crystal; space group; system; theory; remark; result
Ge-doped InAlP2 (P-4m2, 1.4×10²¹ cm⁻³, 12.5% of Al sites substituted); -; atomically ordered alloy, neutral dopants on a regular lattice, r2SCAN cell of the dopant-free crystal, SOC off; LAK on r2SCAN geometries; "not checked against measurements; other states lie between the host-like edges"; calculated HOMO–LUMO gap of the doped supercell over the sampled k-points 0.044 eV
monoclinic HfO2; P2_1/c; Sn substituting for Hf (Sn_Hf); DD-RSH-CAM; a further charge may be stable; "q_max (stable charge states) 0.00 e; lower end of the stable charge-state range -2 e"
AlN; -; vanadium substituting for Al, charge 0, spin 1, about C3v symmetry, nucleus: Al with 4 N at 1.88 to 1.90 Å, 3.05 Å from the atom with the most spin, mean of 3 alike; HSE06; the isotropic part lacks core polarization; "²⁷Al isotropic hyperfine coupling constant 8.39 MHz; axial part b of the aluminum-27 hyperfine interaction (A∥ = A_iso + 2b) 0.83 MHz"
SiH3N(CH3)2(a) → N(CH3)2(a) + SiH3(a) on the molybdenum (111) surface; -; -; optB88-vdW//rev-vdW-DF2; "the same calculation in rev-vdW-DF2 missed its lab check; it probably has a faster way to split; no saddle was found on the path"; "peak energy of the proposed reaction pathway with respect to the adsorbed reactant 0.42 eV; top of the proposed energy profile, with the gas-phase reactant as the zero of energy -1.82 eV"
ZnTe; -; Sb substituting for Zn (Sb_Zn), total spin moment of 1 μB in the 0 charge state and 0 μB in the -1 charge state; r2SCAN; -; "total mass-weighted distortion ΔQ (0/-1) 12.70 amu^½ Å; maximum atomic displacement between charge states 0 and -1 1.33 Å"
cubic W; Pm-3n; substitutional Sb dopant (Sb_W), lowest-energy inequivalent site; r2SCAN; not checked against measurements; solution energy of Sb relative to bulk Sb 1.93 eV
In-Ga-Zn oxide (amorphous, 2:1:3 metal atomic ratio); -; "Ga atom (bonded to 4 O; 3.69 Å from the defect) at an O vacancy (charge +2; the missing O was bonded to 2 In and 2 Zn; nearest metals Zn at 2.1 Å, In at 2.3 Å, In at 2.3 Å, Zn at 2.4 Å and Zn at 3.5 Å)"; HSE06 on r2SCAN geometries; "such values missed their lab check; a learned potential made the glass; the sign means little, as η is near 1"; ⁷¹Ga quadrupole coupling C_Q (eQV_zz/h) 11.9 MHz
HF* on Mo3Si(110) (Si-terminated) with 14.8 F per nm² pre-adsorbed; -; simulation cell of 1.35 nm² in the surface plane; rev-vdW-DF2; "the surface itself rearranges; the layer rearranges into a lower form than its reference; may include a further rebuilding of the surface"; "Bader net charge Q_ads -0.01 e; work function change upon adsorption, ΔΦ 0.10 eV; maximum harmonic vibrational wavenumber of the adsorbate 3767 cm^-1"
hydroxylated (-111) face of monoclinic-phase ZrO2 bearing 4.5 bridging OH groups per square nanometer; -; "surface Zr atom (bonded to 6 O, and to Cl of the adsorbate; 1.6 Å below the adsorbate-free surface's top heavy atom) beside the adsorbed product of the step O-H* + TaCl5 → O-TaCl4* + HCl, coverage = 0.75/nm2"; PBEsol ΔSCF on r2SCAN+rVV10 geometries; "its lab check passed, but had no case like this; its calibration, in a metal, may not carry over; the product may have lower forms; less sure for a transition metal in a compound"; Zr 3d5/2 core-level binding energy (CLBE, from the surface's pre-adsorption vacuum level, aligned to one measured peak) 185.58 eV
bare silicon (001) surface with a 2×1 reconstruction; -; band of the Ge-H stretch of GeH bonded to three Si (one mode per cell) at the reacting site after the step NH3(g) → NH2* + H* (at neighbouring atoms of two dimers in one row (bare Ge and bare Ge)), lateral cell size 2.4 nm²; rev-vdW-DF2; the product may have lower forms; wave number (harmonic) 2013 cm^-1
cubic SrTiO3; Pm-3m; In on Ti's site, with the pure elements as reservoirs; HSE06; "a hybrid suits this metal reservoir poorly; not checked against measurements"; charge-state +1 formation energy (EF at the VB maximum) 7.03 eV
amorphous Ga-Zn-O with Ga:Zn = 1:1; -; "Ga atom (neighbours O at 1.82, 1.84, 1.85 and 1.85 Å; nearest metal Ga at 2.94 Å; 2.8 Å from the defect) at interstitial H (charge +1; as a hydroxyl; nearest metals Ga at 2.4 Å, Zn at 2.7 Å, Ga at 2.8 Å, Zn at 2.8 Å and Ga at 3.4 Å)"; r2SCAN ΔSCF; "not checked against measurements; a learned potential made the glass; without the cell's charged background, about 0.2 eV higher per unit of positive charge"; Ga 2p binding energy relative to the average for gallium in the defect-free film 0.27 eV
Mo(CO)6 adsorbed on tetragonal MoSi2(110) with mixed Mo/Si termination; -; -; rev-vdW-DF2; -; "smallest bond length between C of the adsorbate and Mo of the surface 2.33 Å; smallest bond length between O of the adsorbate and Mo of the surface 2.27 Å; longest Mo–C bond in the adsorbed species 2.12 Å; longest C–O bond in the adsorbed species 1.21 Å"
cubic AuAl2; Fm-3m; vanadium substituting for Al; optB86b-vdW on r2SCAN geometries; not checked against measurements; solution energy of V relative to bulk V and bulk Al 1.64 eV
CuAu-type InGaAs2; -; Te–C defect pair (Te_As–C_As), In and Ga in alternate (001) planes (the real alloy is mostly random), charge 0, Cs symmetry, local vibrational mode: the 3rd highest of 3; RPBE at r2SCAN's lattice; -; harmonic mode frequency ω (64-site supercell, Brillouin zone sampled at one point) 506 cm^-1
In-Ga-Zn oxide (amorphous, 1:2:1 metal atomic ratio); -; "In atom (with a share of the trapped electrons; neighbours O at 2.10, 2.10, 2.44 and 2.47 Å; nearest metal Ga at 2.66 Å; 1.86 Å from the defect) at an O vacancy (charge 0; the missing O was bonded to 1 In and 2 Ga; nearest metals Ga at 1.6 Å, In at 1.9 Å, Ga at 2.4 Å, Zn at 2.8 Å and In at 3.6 Å)"; r2SCAN; a learned potential made the glass; change in s-orbital occupation in the atomic sphere relative to the same atom in the defect-free structure 0.10
clean NiSi(010) surface (indexed in Pnma with b as the shortest axis); -; "C atom (bonded to 3 H and C; one of 4 alike) of intact adsorbed Hf(NEtMe)4, coverage = 0.44/nm2"; r2SCAN on r2SCAN+rVV10 geometries; "the thin slab distorts; the surface is metastable, as it has a lower form; a charge-transfer final state, so the main line may lie higher"; "C Bader charge (core-hole state, incl. hole charge) -1.14 e; increase in the adsorbate's Bader electron population with the core hole (an overestimate of the charge transfer) 0.62"
amorphous In2O3 (a-In2O3); -; In atom (bonded to 4 O at 2.03 to 2.11 Å), pristine structure from quench run 7; r2SCAN with semicore states; "such values missed their lab check, which had only other elements; a learned potential made the glass"; C_Q (e²qQ/h) of ¹¹⁵In -305 MHz
cubic BAs; F-43m; interstitial W atom (W_i), electrically neutral; PBEsol (partly with r2SCAN force constants) + T-matrix and Boltzmann transport; "the same calculation in r2SCAN missed its lab check; from a small supercell, whose images affect the defect strongly; the force constants are rough"; "κ_lat(300 K) at a defect concentration of 1×10¹⁷ cm⁻³ 1200 W m-1 K-1; lattice thermal conductivity at 300 K for a defect concentration of 1 × 10¹⁸ cm⁻³ 860 W m-1 K-1; 300 K lattice thermal conductivity at a defect density of 1E19 cm-3 284 W m-1 K-1; lattice heat conductivity for 1 × 10²⁰ defects per cubic centimetre at 300 K 74.9 W m-1 K-1"
removal of one hydrogen atom from an isolated MgH(NiPr2) molecule to leave Mg(NiPr2); -; -; B2GP-PLYP-D3(BJ)//ωB97X-D3(BJ); not checked against measurements; D_0 2.94 eV
H diffusion along the coincidence-site-lattice interface between Rh(111) and N-terminated WC-structured TaN(0001); -; domain-matched at 16:13 surface unit cells, 13.9° twist, TaN carrying strains of 1.5% and 1.5%; RPBE; "the same calculation in r2SCAN missed its lab check; an idealized interface"; solute segregation energy from the preferred site in bulk rhodium (negative for binding) -0.26 eV
CdI2-type HfS2; -; Re substituting for Hf (Re_Hf); r2SCAN+rVV10 with HSE06 band edges; a charge may not be stable; "q_max (stable charge states) 2 e; lower end of the stable charge-state range -3 e"
(101) surface of α-cristobalite SiO2 with 4.9 Q³ silanols/nm²; -; "band of the C-C stretch of CH bonded to two C and Hf (the lower in wavenumber of 2 such; one mode per cell) at the reacting site before the step O-Hf(C5H5)(NMe2)(OH)* + H2O → O-Hf(C5H5)(OH)2* + HNMe2 (earlier: HfCp(NMe2)3 binds at O-H and loses NMe2 as HNMe2, then H2O replaces the grafted group's NMe2 with OH, releasing HNMe2), lateral cell size 1.6 nm²"; r2SCAN+rVV10; -; "average length of the stretching bonds 1.416 Å; Cartesian IFC between the bonded atoms in the bond direction 28.9 eV/Å²"
(111) facet of MgO, hydroxylated to 13.1 bridging OH per nm²; -; "C atom (in C5H7O2, which has no bond to the surface; bonded to O and 2 C; one of 2 alike) of reacted acetylacetone (enol) (split into C5H7O2 (with no bond to the surface) and H (on O)), coverage = 1.09/nm2"; HSE06 ΔSCF on r2SCAN+rVV10 geometries; "other products may be lower; less sure, as electrons probably drifted into a level that the hole pulls down"; C 1s core-level binding energy (CLBE, from the surface's pre-adsorption vacuum level, aligned to one measured peak) 290.35 eV
amorphous In-Zn oxide (In:Zn = 5:1); -; "O atom (bonded to 3 In and 1 Zn; 3.98 Å from the defect) (the higher in shift of 2 such) at interstitial H (charge +1; as a hydroxyl; nearest metals In at 2.6 Å, In at 2.7 Å, In at 2.7 Å, In at 2.8 Å and In at 2.8 Å)"; r2SCAN; "not checked against measurements; a learned potential made the glass; without the cell's charged background, about 0.2 eV higher per unit of positive charge; with the core hole its sign may differ"; "O 1s BE shift (initial state only) vs. mean O BE of the defect-free film 0.61 eV; O 1s binding energy shift in the initial-state approximation, relative to the same atom without the defect 0.02 eV"
gas-phase oxidative-addition TS for RhH(PF3)3 + SiH2Cl2 → RhH(SiH2Cl)Cl(PF3)3; -; reaction path with spin multiplicity 1; ωB97X-D3(BJ); -; "imaginary-mode wavenumber (magnitude) 150 cm^-1; Hirshfeld fragment charge (first reactant) 0.10 e"
bare a-InGaZnO4 surface; -; "N atom (in C2H6N; bonded to 2 C, and to Ga of the surface) of the adsorbed product of the step Hf(NMe2)3* → Hf(NMe2)2* + NMe2* (earlier: Hf(NMe2)4 dissociates at its bond to NMe2), coverage = 0.86/nm2"; HSE06 ΔSCF on r2SCAN+rVV10 geometries; "its lab check passed, but had no case like this; one small patch, and a learned potential made the glass; the product may have lower forms"; N 1s core-level binding energy (CLBE, from the surface's pre-adsorption vacuum level, aligned to one measured peak) 403.59 eV
an O vacancy with added 2 F near the interface of HfO2 on Ge(001); -; 0.4 Å into the amorphous HfO2 from interface 1, the upper (001) face of Ge against HfO2; TASK; "one site in one model; one charge is only metastable; includes a wider rearrangement of the stack; the same calculation in HSE06 missed its lab check"; ε(0/-1) − E_VBM, Ge 0.81 eV
orthorhombic TiSi2; Cmcm; Fe in solid solution, Δμi ≤ 0 and vacancy E_f ≥ 0 as the only bounds on the rich limits, no limits from other compounds; r2SCAN; "this method missed its lab check; this route is in doubt"; "Q (V_Ti mechanism, equilibrium, Ti-rich, from the most stable site) 9.65 eV; Si-rich equilibrium activation enthalpy of diffusion via V_Ti, with its most stable site as the zero of energy 6.18 eV"
clean Co(0001); -; "surface Co atom (bonded to 9 Co, and to Cl of the adsorbate; level with the adsorbate-free surface's top heavy atom; one of 6 alike) beside reacted GaCl3 (split into ClGa (on Co) and 2 × Cl (on Co)), coverage = 1.19/nm2"; r2SCAN ΔSCF on r2SCAN+rVV10 geometries; "its lab check passed, but had no case like this; other products may be lower; about the mean of a spin-split line"; "Co 2p3/2 CLS relative to the substrate component -0.15 eV; initial-state contribution to the Co 2p3/2 core-level shift relative to the substrate peak -0.14 eV; Co 2p3/2 XPS shift due to final-state effects, measured from the substrate's own peak -0.01 eV"
substitutional In on an Si site near the amorphous SiO2/amorphous InGaZnO4 interface; -; distance to interface 1 = 1.4 Å, in a-SiO2, O coordination number 4; HSE06; "one site in one model; this method missed its lab check"; isotropic O-17 hyperfine coupling constant of the atom with the largest spin density, charge state 0 -87.8 MHz
gaseous BH2(SiMe3); -; name: (trimethylsilyl)borane; binary-encounter-Bethe (BEB) theory on G0W0 levels//ωB97X-D3(BJ); not checked against measurements; peak position of the electron-impact ionization cross section 67 eV